DFT results

Within r²SCAN+rVV10, against HSE06's band edges, Pd on Ag's site in AgCdZnAlS4 (I-4) is found to have a depth of the donor charge transition level from the CBM of 2.05 eV, an energy of the defect's acceptor level (E_VBM = 0) of 1.96 eV, a distance of the deepest charge transition level from the closer band edge of 0.86 eV, an acceptor-related emission peak energy of 1.53 eV and a classical capture barrier height in the configuration coordinate diagram of 1.38 eV. Within r²SCAN+rVV10, CsGaAs4 (Pnma) is found to have a density ρ of 5.06 g/cm³, an energy relative to the most stable decomposition products of 10 meV/atom and a cohesive energy of 3.09 eV per atom. Within DFT-r2SCAN, the (210) surface of NaFe4Pt2 (P42/mnm) is found to have a γ_surf of 1.40 J/m^2. Within DFT-PBEsol, Ti3C (P-3m1) is found to have a B_0 of 142 GPa. Within G0W0@r²SCAN, before the exciton, LiZn2Ta2F15 (R-3c) is found to have a calculated G0W0 band gap without excitonic effects of 8.89 eV. The (103) surface of SrRuGe3 (I4mm) was studied in DFT-r2SCAN, where its γ_surf equals 0.98 J/m^2. Within DFT-r2SCAN, RbZrTi4NbSi10As2 (Imm2) is found to have a density ρ of 4.67 g/cm³, an energy relative to the most stable decomposition products of 35 meV/atom, a cohesive energy of 5.03 eV per atom and a DOS at E_F of 0.26 per eV per atom. Within r²SCAN+rVV10, the (111) surface of GaGe2Sb (I-42d) is found to have a γ_surf of 0.90 J/m^2.